[HSE06 ΔSCF on r2SCAN geometries] amorphous Ga-Zn oxide (Ga:Zn = 1:5), Zn atom (neighbours O at 1.91, 1.99 and 2.05 Å; H at 1.69 Å; nearest metal Ga at 2.89 Å; 1.69 Å from the defect) at an O vacancy holding one H (charge -1; as H on metal; the missing O was bonded to 1 Ga and 3 Zn; nearest metals Ga at 1.6 Å, Zn at 1.7 Å, Zn at 2.1 Å, Zn at 2.2 Å and Zn at 3.0 Å) (remark: not checked against measurements; a learned potential made the glass; it may ionize in a larger cell; metals trap two of the electrons, and in HSE06 such forms are almost never as stable as charge +1; without the cell's charged background, about 0.2 eV higher per unit of positive charge): Zn 2p binding energy relative to the average for zinc in the defect-free film = 0.23 eV
[r2SCAN] amorphous oxide of Ga and Zn in the atomic ratio 2:1, O atom (bonded to 2 Ga and 1 Zn at 1.81 to 1.94 Å), melt-quench model no. 5, without defects (remark: such values missed their lab check; a learned potential made the glass): C_Q (e²qQ/h) of ¹⁷O = 5.01 MHz, ηQ = 0.75